Computed values

At the LDA level, NiSn2 (Fm-3m, #225) shows a density of states within about 0.4 eV of the Fermi energy of 0.430 states/eV per atom.

At the HSE06 level, a (11-20)-oriented surface of SrGa5 (P6/mmm, #191) (t_film = 4.6 Å) shows a workfunction of 3.8 eV.

At the AM05 level, the neutral potassium vacancy (site 1 of 2) in K2CdPbO4 (P2/m, #10) (vs. pure elements, 32 atoms/cell) (remark: doubtful: it includes the strain energy of another functional's geometry) shows a formation enthalpy of 2.9 eV.

At the BLYP level, a (110)-oriented film of ZrPd2In (ca. 7 Å thick, outermost indium exchanged for aluminum) (remark: doubtful) shows a density of states within about 0.2 eV of the Fermi energy of 0.698 states/eV per atom.

According to TM, Lu3TlC (Pm-3m, #221) has a density of states within about 0.4 eV of the Fermi energy of 0.229 states/eV per atom.

According to HSE06, a (11-20)-oriented surface of Hf2CSe MAX phase (t_film = 6.8 Å) has a computed band-gap energy of 0.0 eV.

At the PBEsol level, Se substituting for S in Ag3SF2 (C2/m) (1 in 5) shows a density of states within about 0.4 eV of the Fermi energy of 0.253 states/eV per atom.

According to SevenNet-0 (machine-learned potential), substitutional bismuth on the iridium site in Nb3Ir (Pm-3n, #223) (1 in every 8 substituted) has a substitution energy E_sub of 2.4 eV.

At the r2SCAN level, a neutral native magnesium interstitial in MgCdS2 (P3m1, #156) (vs. pure elements, 32 atoms/cell) shows a formation enthalpy of 1.5 eV.

According to r2SCAN, Ca2PtAu (Fm-3m, #225) has a density of states within about 0.4 eV of the Fermi energy of 0.447 states/eV per atom.

According to HSE06, a neutral titanium-on-vanadium antisite (site 2 of 2) in TiV2MoN4 (P3m1, #156) (vs. pure elements, 32 atoms/cell) (remark: doubtful: it includes the strain energy of another functional's geometry) has a formation enthalpy of -0.9 eV.

At the HSE06 level, a (001)-oriented surface of YZn2Ge2 (Cmcm, #63) (t_film = 4.0 Å) (remark: doubtful) shows a workfunction of 4.4 eV.